DFT results

Within rev-vdW-DF2, Sr2SeI2 (space group P-3m1, No. 164) (remark: without LO-TO splitting) is found to have a highest zone-center phonon of 163 cm-1.
Within HSE06 hybrid DFT, BaCaBi (space group P4/nmm, No. 129) (remark: without LO-TO splitting) is found to have a highest zone-center phonon of 193 cm-1.
Within DFT (PBEsol), Ta7Ir (space group Im-3m, No. 229) (remark: without LO-TO splitting) is found to have a highest zone-center phonon of 191 cm-1.
Fe7GaN2 (space group P4/mmm) was studied in PET-OMat-S (machine-learned potential) (remark: without LO-TO splitting), where its highest zone-center phonon equals 630 cm-1.
Within PBEsol+D3(BJ), RbMgSb (space group P4/nmm, No. 129) (remark: without LO-TO splitting) is found to have a highest zone-center phonon of 281 cm-1.
Within PET-OMat-S (machine-learned potential), Ni2CoAuSe8 (space group C2/m, No. 12) (remark: without LO-TO splitting) is found to have a highest zone-center phonon of 258 cm-1.
Within r2SCAN meta-GGA, InHfZr2N4 (space group P2/m, No. 10) (remark: without LO-TO splitting) is found to have a highest zone-center phonon of 562 cm-1.
VPd3 (space group P63/mmc, No. 194) was studied in DFT (PBEsol) (remark: without LO-TO splitting), where its highest zone-center phonon equals 246 cm-1.
WMoO5 (space group Pmma, No. 51) was studied in DFT (PBEsol) (remark: without LO-TO splitting), where its highest zone-center phonon equals 764 cm-1.
Within MACE-MPA-0 (machine-learned potential), La6Al2NO (space group Fm-3m, No. 225) (remark: without LO-TO splitting) is found to have a highest zone-center phonon of 306 cm-1.
Within DFT (PBEsol), HfTaF6 (space group Fm-3m) (remark: doubtful: a missing or small moment may come from starting with too little spin, or none; without LO-TO splitting) is found to have a highest zone-center phonon of 554 cm-1.
Within PET-OMAD-S (machine-learned potential), Ga8In4AsPSb10 (space group Cm, No. 8) (remark: without LO-TO splitting) is found to have a highest zone-center phonon of 325 cm-1.